First-principles data

When Zr2Ir3Pt3 in P4mm, tetragonal is calculated with the RPA on a reaction (on r2SCAN's orbitals), the RPA-calculated energy liberated on incorporation of N2 is 0.97 eV per molecule.
When Sr2RhGa in R3m, rhombohedral is calculated with the RPA on a reaction (on r2SCAN's orbitals, with some energies from r2SCAN+rVV10) (remark: from its rivals), the RPA-calculated energy liberated on incorporation of N2 is 3.90 eV per molecule.
We ran the RPA on a reaction (on r2SCAN's orbitals) on SrIn2 in P6_3/mmc, hexagonal (reaction: uptake_N2) and found that its RPA-calculated energy liberated on incorporation of N2 is 0.54 eV per molecule.